Simulation summary

ordered Sn0.125Ge0.75Si0.125 (space group #156), neutral Ge_{i} center, 32-atom cell, chemical potentials of the pure elements by DFT-PBEsol -> formation energy 2.09 eV
ordered Zr0.5Ti0.5N (space group #123), neutral Zr_{Ti} center, 32-atom cell, chemical potentials of the pure elements by DFT-PBEsol -> formation energy -0.25 eV
Li4Cl3Br (space group Cmmm), neutral Br vacancy, 32-atom cell, from the pure elements by DFT-PBE -> formation energy 4.00 eV
TiMoS3Se (space group #156), neutral Se_{S} center (site 1 of 6), 36-atom cell, chemical potentials of the pure elements by DFT-PBE (remark: doubtful: it includes the strain energy of another functional's geometry) -> formation energy 0.46 eV
ordered Ge0.75Si0.25 (space group #166), neutral Ge_{i} center, supercell of 32 atoms, under silicon-rich conditions by DFT-r2SCAN (remark: doubtful: it includes the strain energy of another functional's geometry) -> formation energy 3.50 eV
BAlP2 (space group R3m), neutral B-on-Al antisite, 28-atom cell, from the pure elements by PET-OMat-S (machine-learned potential) -> formation energy 0.19 eV
NdB6 (space group #221), neutral V_{Nd} center, supercell of 28 atoms, under boron-rich conditions by DFT-PBEsol (remark: doubtful: the run may have ended in a false, metastable or unconverged electronic or spin state) -> formation energy 0.93 eV
PbSnO2 (space group #99), neutral Sn_{Pb} center, 32-atom cell, chemical potentials of the pure elements by DFT (LDA) (remark: doubtful: it includes the strain energy of another functional's geometry) -> formation energy -0.21 eV
Sc4InN5 (space group R-3m), neutral N vacancy (site 2 of 3), 30-atom cell, from the pure elements by DFT-r2SCAN (remark: doubtful) -> formation energy 2.55 eV
BaMg2Bi2 (space group #164), neutral V_{Ba} center, 30-atom supercell at +1.5% equibiaxial strain parallel to (0001), pure elements as reservoirs by DFT-PBE (remark: doubtful) -> formation energy 3.60 eV
Ga2BAs3 (space group P3m1), neutral B interstitial, 24-atom cell, from the pure elements by DFT (LDA) (remark: doubtful: it includes the strain energy of another functional's geometry) -> formation energy 2.05 eV
ordered Mg0.5Cd0.25Zn0.25O (space group #123), neutral Cd_{Mg} center, 32-atom cell, chemical potentials of the pure elements by PET-MAD-S 1.6 (machine-learned potential) -> formation energy 3.23 eV
GeSi2O6 (space group C2), neutral Ge vacancy, 36-atom cell, from the pure elements by DFT-PBEsol -> formation energy 12.85 eV
ordered W0.25Mo0.75S2 (space group #25), neutral V_{Mo} center (site 2 of 3), 24-atom cell, chemical potentials of the pure elements by MACE-MPA-0+D3(BJ) (machine-learned potential) -> formation energy 5.17 eV
Cu4TiP2As2 (space group P4/mmm), neutral Cu vacancy, 36-atom cell, from the pure elements by DFT-PBE -> formation energy 0.05 eV
CoNi3Si4 (space group #6), neutral V_{Ni} center (site 2 of 3), 32-atom cell, chemical potentials of the pure elements by PET-OMat-S (machine-learned potential) -> formation energy 1.91 eV